Within B3LYP-D4/C-PCM with 12 explicit outer waters, aqueous [WO2(C2HO4)(C2O4)(OH)]²⁻ (octahedral, singlet, ligand bound by 3 carboxyl O, protonated at carboxyl O; ligand, in any protonation state: oxalate) is found to have a mean coordination bond length ⟨W–O(carboxyl)⟩ of 2.169 Å, an average W–O(oxo) bond length of 1.744 Å, an average tungsten–hydroxide bond distance of 1.916 Å, a number of solute–H···OH₂ hydrogen bonds to the outer waters of 0.00 and a number of hydrogen bonds donated to the solute by outer-shell water molecules of 10.